With optB88-vdW//rev-vdW-DF2, we obtain for the breakup of surface-bound SiF₃I into surface-bound SiF₂I and F fragments on (021)-oriented, Si-terminated C49 TiSi₂ (crystal axes chosen so that a < c < b) (remark: the same calculation in rev-vdW-DF2 missed its lab check; the path may rise further; only an estimate, as no saddle converged) an activation barrier relative to the adsorbed reactant of 0.30 eV and a saddle-point energy with respect to the gaseous reactant of -0.10 eV.

Calculations on Cr/1H-TaS₂ monolayer with one upper-face S monovacancy (one Cr atom, no substrate) with rev-vdW-DF2 (remark: not checked against measurements; a trap on the path costs more to leave; assumes that the spin changes freely) yield a through-sheet diffusion barrier from above, starting at the landing site of 1.93 eV and an out-of-plane diffusion barrier across the sheet from the bottom side, from the landing site of 2.27 eV.

Calculations on L21 Rh₂CuSn (r2SCAN structure) with r²SCAN + spin-orbit coupling + Boltzmann transport with a constant mean free path (remark: not checked against measurements) yield a Δρ_⊥/ρ_0 (orbital, averaged over three axes, Bλ = 100 T·nm) of 0.40 %, a Δρ_⊥/ρ_0 (orbital, averaged over three axes, Bλ = 1000 T·nm) of 15 %, a longitudinal orbital MR ratio [ρ(B) − ρ(0)]/ρ(0) at Bℓ = 100 T nm, three-axis mean of 0.069 % and a longitudinal orbital MR ratio [ρ(B) − ρ(0)]/ρ(0) at Bℓ = 1000 T nm, three-axis mean of 1.7 %.

Calculations on the reaction 1/2 Cl2(g) → Cl(surface) on Cl-covered Mo(110) at a coverage of 7.2 Cl atoms/nm², starting from the clean surface (0.84 nm² cell) with r²SCAN+rVV10 (remark: this method missed its lab check) yield a mean reaction energy between zero coverage and this coverage of -3.14 eV and an average reaction energy from 4.8 per nm² to this coverage of -2.88 eV.

Calculations on an O atom (bonded to 3 Zr at 2.09 to 2.20 Å; 3.2 Å from the defect's centre; 2.5 Å into the amorphous ZrO2 from the interface) at an O vacancy (charge +2; 0.3 Å into the amorphous Al2O3 from the interface) in a stack of bilayer of a-ZrO₂ on top of a-Al₂O₃ with PBEsol ΔSCF on HSE06 geometries (remark: atoms' shifts narrowly missed their lab check; one small model of the interface; includes a wider rearrangement of the stack; atoms move off their sites; the defect has rebonded away from its first site; not converged with the cell's size) yield an O 1s CLS vs. mean BE inside defect-free a-ZrO₂ of 0.60 eV and an initial-state contribution to the O 1s core-level shift relative to the mean line position inside defect-free amorphous ZrO₂ of 0.60 eV.

With r²SCAN+rVV10, we obtain for Hf₀.₅Zr₀.₅O₂ with the monoclinic P21/c structure, Eu acceptors on 18.8% of the cation sublattice, O-site vacancies (4.69%) providing charge compensation (stress-free, one quasi-random Hf13Zr13Eu6O61 cell) an orientationally averaged static dielectric constant, clamped cell of 18.1, a lowest principal static dielectric constant at constant strain of 16.0, an intermediate principal value of the clamped static dielectric tensor of 18.8 and a maximum principal static dielectric constant, strain-clamped of 19.7.

With scalar-relativistic r²SCAN, we obtain for the Ge–Br pair (neutral atoms, isolated) (lowest electronic state found) an energy of the next electron configuration found above the lowest at 0.25 Å separation of 0.51 eV, an energy of the next electron configuration found above the lowest at 0.4 Å separation of 0.71 eV, an energy of the next electron configuration found above the lowest at 0.5 Å separation of 0.70 eV, an energy of the next electron configuration found above the lowest at 0.6 Å separation of 0.60 eV and an energy of the next electron configuration found above the lowest at 0.7 Å separation of 0.54 eV.

Calculations on gaseous FeI(CO)2 (name: dicarbonyliodoiron) with ωB97X-D3(BJ) yield a Fe–I distance of 2.476 Å, a distance from the iron centre to a ligand carbon atom of 1.947 Å, an angle C-Fe-C of 113 ° and a θ(C–Fe–I) of 123 °.